{"formula": "film of Pm-3m ScPd3(100) on Pnma NiGe(001)", "xc": "r2SCAN+rVV10", "W_sep [J/m2]": 3.04, "d_min (film–substrate) [Å]": 2.32, "CPD [eV]": 0.23}
{"formula": "P4/mmm MnPt(110) on P4/mbm Nb3Si2(100)", "xc": "r2SCAN+rVV10", "W_sep [J/m2]": 3.67, "d_min (film–substrate) [Å]": 2.37, "CPD [eV]": 0.26}
{"formula": "film of Pm-3m ScPd3(100) on Fd-3m ZnRh2O4(100)", "xc": "r2SCAN+rVV10", "remark": "this method failed a lab check: work of separation", "W_sep [J/m2]": 4.13}
{"formula": "La(111)/Mo2B(101) interface", "xc": "r2SCAN+rVV10", "W_sep [J/m2]": 3.36, "adhesion energy W_ad (capped at twice the metal's surface energy) [J/m2]": 1.70, "contact angle (CA) [degrees]": 0, "interfacial separation [Å]": 2.09}